Computed values

hybrid DFT (HSE06) predicts that the (Mg_Al–Y_Al) defect complex in corundum (Al2O3) (charge state +1, total spin 1, approximate point group C1) has an integrated spin density summed over all Al sites of -0.04 electrons, an integrated spin density summed over all Mg sites of 0.00 electrons, an integrated spin density summed over all O sites of 2.02 electrons and an integrated spin density summed over all Y sites of 0.01 electrons.

hybrid DFT (HSE06) gives the (Be_Al–Ge_Al) defect complex in w-AlN (defect charge +1, electron spin 1/2, point symmetry ~C1) an integrated spin density summed over all Al sites of 0.01 electrons, an integrated spin density summed over all Be sites of 0.01 electrons, an integrated spin density summed over all Ge sites of 0.00 electrons and an integrated spin density summed over all N sites of 0.99 electrons.